DFT results

hexagonal NiCl$_2$ in P6$_3$mc, #186, ultrathin sheet, 3-layer-thick film by rVV10 -> total magnetic moment per atom 0.67 μB per atom
Sr2CuOsO6 in I4/m by DFT (PBEsol) -> total magnetic moment per atom 0.10 μB per atom
Sc$_2$Co$_3$Al, (10$\bar{1}$0)-oriented film, approximately 9 Å thick, indexed in the ordered unit cell, with Ir on the outermost Co sites by DFT (PBEsol) -> total magnetic moment per atom 0.10 μB per atom
BaV2F6 in P-31m by HSE06 hybrid DFT (remark: not the ground state) -> total magnetic moment per atom 0.67 μB per atom